formula; symmetry; case; method; remark; cell spin magnetic moment [μB]; highest spin moment of any atom [μB]
fluorite cerium(IV) oxide; -; Pr-for-Ce substitution (PrCe), 1-in-16 replacement; PBEsol; -; 1; 1.055
4H-germanium; P63/mmc; Ir on a lattice site (IrGe) (site 2 of 2), 1-in-32 replacement; r2SCAN+D3(BJ)-ATM; doubtful; 0.222; 0.045
SrCaSb; I4/mmm; Pb substituting for Sb, 1 in 10; MVS; -; 1; 0.010
SrWO4; C2/c; Ti substituting for W, 1 in 4; r²SCAN; -; 2; 0.697
trigonal Mg2SiO4 (dimagnesium silicate); P-3m1; Ni-for-Si substitution (NiSi), 1-in-6 replacement; LDA+U; -; 4; 2.029
tetragonal ordered Cs0.5K0.5NaTe; P4mm; neutral Cs vacancy defect (VCs), supercell size: 24 atoms; PBEsol; doubtful; 0.222; 0.025
RbKSc2S4; P-6m2; neutral S vacancy (site 2 of 2), 32-atom cell; LDA; doubtful; 0.337; 0.090
trigonal SrSnF6; P312; neutral F vacancy defect (VF), supercell size: 24 atoms; PBEsol; -; 1; 0.153
hexagonal Ca2NI; P63/mmc; neutral Ca vacancy defect (VCa), supercell size: 32 atoms; r²SCAN; -; 2; 0.589
monoclinic ScAl2B3N6; Cm; O-for-N substitution (ON) (site 3 of 6), with 5.56% oxygen; PBEsol; -; 1; 0.126
magnesium metasilicate post-perovskite; Cmcm; Co-for-Mg substitution (CoMg), 1-in-6 replacement; r²SCAN; -; 2.999; 2.648
Hf3Zr2S4Se6; -; Sb substituting for Hf (next to 6 Se) in a sheet, 1 in 6; r²SCAN; doubtful; 0.333; 0.042